Calculated properties

[r²SCAN+D3(BJ)] Sb2OSTe [C2/m]: density = 5.639 g/cm³, mean distance to the nearest neighbour = 2.353 Å, lattice constant a = 11.74 Å, lattice constant b = 4.124 Å, lattice constant c = 10.47 Å, β of the conventional cell = 103.1 °